Calculated properties

crystal, case, functional, Hirshfeld charge on the Ti atom [e], Hirshfeld charge on each ethoxo ligand [e], Hirshfeld spin population on the Ti atom, Hirshfeld spin population on each ethoxo ligand
gaseous Ti(OEt)2⁺, "doublet, cation of: diethoxotitanium", ωB97X-D3(BJ), 1.02, -0.01, 1.01, -0.01